Formula & Space group & Theory & Volume [Å³ per atom] \\
\hline
Mg2ZnS2Se & I4mm & PET-OMat-S+D3(BJ) (machine-learned potential) & 17.7 \\
LiMg3Rh4Zn4 intermetallic & Cm & r2SCAN & 14.2 \\
Hf4NiGe (hafnium nickel germanide) & I422 & PBEsol & 18.1 \\
ZrCoSi (zirconium cobalt silicide) & P2_1/m & MACE-MPA-0 (machine-learned potential) & 14.9 \\
ScPd7Ga2 intermetallic & I4/mmm & r2SCAN & 16.1 \\
Ti3Nb2Al2 intermetallic & R-3m & PET-OMat-S (machine-learned potential) & 17.2 \\
TiV3Rh4 & I4/mmm & r2SCAN & 13.8 \\
Sr2Au2Sb (strontium gold antimonide) & P4/mbm & r²SCAN+SOC & 27.5 \\